First-principles data

formula & symmetry & case & method & remark & result \\
\hline
ScBr$_2$I & #12 & zirconium at the scandium position, 1 in 8 & optB86b-vdW & - & net spin magnetisation per cell 0.999 Bohr magnetons; maximum spin magnetic moment on a single atom 0.469 Bohr magnetons \\
CsCdCl2Br & P4/mmm & neutral Cs vacancy, 40-atom cell & DFT (r2SCAN) & doubtful & net spin magnetisation per cell 0.903 Bohr magnetons \\
SnSi$_6$C$_7$ & #146 & neutral native carbon interstitial, 28-atom cell & PBEsol+SOC & - & net spin magnetisation per cell 2 Bohr magnetons; maximum spin magnetic moment on a single atom 0.348 Bohr magnetons; max. abs. orbital moment on a single atom 0.000 Bohr magnetons \\
gallium monosulfide & #166 & tantalum at the gallium position, 1 in 14 & AK13 & - & net spin magnetisation per cell 1.996 Bohr magnetons; maximum spin magnetic moment on a single atom 1.386 Bohr magnetons \\
Ge$_6$SnSe$_8$ & - & arsenic at the selenium position (site 4 of 4) in a sheet, 1 in 16 & hybrid DFT (HSE06) & - & net spin magnetisation per cell 1 Bohr magnetons; maximum spin magnetic moment on a single atom 0.160 Bohr magnetons \\
MnB2 & P6/mmm & F substituting for B, 1 in 16 & HSEsol & - & net spin magnetisation per cell 1.3 Bohr magnetons; maximum spin magnetic moment on a single atom 3.422 Bohr magnetons \\
beta-Ge3N4 & P63/m & Mn substituting for Ge, 1 in 18 & DFT (LDA) & - & net spin magnetisation per cell 3 Bohr magnetons; maximum spin magnetic moment on a single atom 2.482 Bohr magnetons \\
MgMnCr$_4$Se$_8$ & #119 & cobalt at the chromium position, 1 in 8 & DFT (r2SCAN) & - & net spin magnetisation per cell 31 Bohr magnetons; maximum spin magnetic moment on a single atom 4.361 Bohr magnetons \\